r²SCAN run on Y5Cu3(101) surface (space group P4/mmm, No. 123), outermost layer Cu, subsurface Y finished: work function = 3.52 eV
r²SCAN run on ScRh3(110) surface (space group Pm-3m, No. 221), outermost layer half a plane of Rh, subsurface ScRh finished: surface energy = 2.23 J/m²
r2SCAN+rVV10 with HSE06 band edges run on MgCd4Te5 (space group I-4m2, No. 119), Cd-site Li (Li_Cd), site 4e at 0 0 0.2, in the growth that favours it most finished: formation energy with Fermi level in mid gap = 0.22 eV
r2SCAN+rVV10 with HSE06 band edges run on Ba4SeS3 (space group Cmmm, No. 65), S self-interstitial (S_i) finished: unpaired electrons (charge +2) = 0.00, unpaired electrons (charge +1) = 1, unpaired electrons (charge 0) = 0.00, unpaired electrons (charge -2) = 0.00
r²SCAN run on Fe5Pt(001) surface (space group Cmmm, No. 65), outermost layer 3 Fe, subsurface Fe2Pt finished: work function = 4.71 eV
HSE06 run on c-BN, O-O pair (O_N–O_N) finished: transition level above valence band (+2/0) = 4.01 eV, transition level below conduction band (+2/0) = 1.78 eV
r²SCAN run on ZnTi6N4 (space group Cmcm), (130) surface, ending in half a plane of Zn over 3 Ti finished: work function = 3.50 eV
HSE06 run on 3C-SiC, Si-site vanadium (remark: further charges may be stable) finished: zero phonon line (hole capture at charge 0) = 1.16 eV, relaxation energy (hole capture at charge 0) = 0.34 eV, mean phonon energy (hole capture at charge 0) = 92 meV, lower bound on the Huang Rhys factor (hole capture at charge 0) = 3.7, classical barrier to nonradiative capture (hole capture at charge 0) = 0.50 eV, emission peak if radiative (hole capture at charge 0) = 0.82 eV